First-principles data

Crystal; Space group; System; Functional; Remark; Result
SnHf3O8; P4/mmm; -; HSE06@PBE; -; calculated E_g^dir 3.210 eV
NbTaC2; R-3m; +2% strain applied along the [11-20] axis; GGA-PBEsol; -; average transverse strain -0.474 %
Nd2SbO2; I4/mmm; ε_biax = +2% in the (110) plane, all other strains zero; GGA-PBE; -; "mean NN distance 2.584 angstrom; shortest Nd–neighbor distance in the first coordination shell 2.319 angstrom; distance from Nd to its farthest first-shell neighbor 2.319 angstrom"
Al2PSb; R3m; -2% uniaxial strain along [0001]; GLLB-SC; -; calculated E_g^dir 1.279 eV
Ga5P3As2; R3m; -; PET-MAD-S 1.6 (machine-learned potential); -; "stiffness matrix element C44 40.36 GPa; Poisson's ratio ν_H in the Hill approximation 0.237; calculated Vickers hardness (empirical relation) 6.895 GPa; longitudinal wave velocity of the polycrystalline aggregate 5.353 km/s; speed of sound (shear waves, polycrystal) 3.141 km/s; Debye temperature from elastic constants 374.5 K"
Ni2MnScP2; Pmn21; (001)-plane biaxial strain: +1%; GGA-PBEsol; -; magnetic moment per atom 0.55 μB/atom
Ni4GeSi; Pmmn; -; GGA-PBE; -; "lattice parameter a 3.967 angstrom; b 5.043 angstrom; c 6.893 angstrom; ρ_calc 8.079 g/cm3; mean NN distance 2.358 angstrom"
Al3Ga2As4Sb; R3m; (10-10)-plane biaxial strain: +1.2%; GGA-PBE; -; "c 51.24 angstrom; ρ_calc 4.204 g/cm3; mean NN distance 2.519 angstrom; shortest Ga–neighbor distance in the first coordination shell 2.511 angstrom; distance from Ga to its farthest first-shell neighbor 2.535 angstrom; relative change in the (10-10) interplanar spacing -0.699 %"
Sn5S8Se2; P3m1; -; LDA; -; electron band mass 0.33 mₑ
tetragonal Mo2B; I4/mcm; +2% biaxial strain in the (001) plane, other dimensions held; r²SCAN; -; "near-Fermi-level density of states (DOS, window half-width ≈ 0.2 eV) 0.702 states/eV per atom; strain energy 20.15 meV/atom; direction-averaged in-plane stress σ_ip (positive for tension) 12.67 GPa"
In2BiAu6Pd; P3m1; -; MACE-MPA-0 (machine-learned potential); without LO-TO splitting; maximum zone-center phonon frequency (no LO-TO splitting) 139 cm^-1
phenacite-type Ge3N4; -; P63 before optimization; GGA-PBEsol; -; volume 12.4 Å³/atom
ZrTiN2; P4/mmm; -; SCAN; doubtful: it includes the strain energy of another functional's geometry; E_form -1.92 eV/atom
ZrMnO3; R3c; -; rigid-ion Morse (force field); -; bulk modulus K 177 GPa
Pt2Y2SiTe; R3m; -; LDA; doubtful; near-Fermi-level density of states (DOS, window half-width ≈ 0.2 eV) 0.041 states/eV per atom
Ga6P3As2Sb; Cm; (010)-plane biaxial strain: +1%; MACE-MPA-0+D3(BJ) (machine-learned potential); -; "strain energy 1.946 meV/atom; direction-averaged in-plane stress σ_ip (positive for tension) 1.379 GPa"
Cd2SnMgS4; C2/m; external pressure of 12 GPa; LDA; -; volume 17.7 Å³/atom
AlScO3; Pm-3m; -; MACE-MPA-0 (machine-learned potential); -; lowest zone-center optical phonon frequency (negative if imaginary) -249.2 cm^-1
WSSe; P-6m2; P-6m2 chemical order, 35% hetero-pairs; PBE+D3(BJ); -; energy relative to the ordered P63mc structure 5.097 meV/atom
SnTi2Pb3O9; Pm; (001)-plane biaxial strain: +1%; GGA-PBEsol; -; "hole effective mass m_h* harmonically averaged over directions 0.585 mₑ; strain energy 1.609 meV/atom; direction-averaged in-plane stress σ_ip (positive for tension) 2.231 GPa"
Sn2Zn3Pt3; Pmm2; -; GGA-PBE; -; volume 17.8 Å³/atom
TiZrHfN3; P3m1; -; SevenNet-0 (machine-learned potential); -; E_form -1.75 eV/atom
Pb4GeSe3Te2; Cm; -; GGA-PBE; -; bulk modulus K 31 GPa
Pb2Cs2Cl3IBr2; Pmm2; (001)-plane biaxial strain: -1%; GGA-PBEsol; -; "lattice parameter a 5.521 angstrom; b 6.023 angstrom; c 11.64 angstrom; ρ_calc 4.604 g/cm3; mean NN distance 3.042 angstrom; shortest Pb–neighbor distance in the first coordination shell 2.772 angstrom"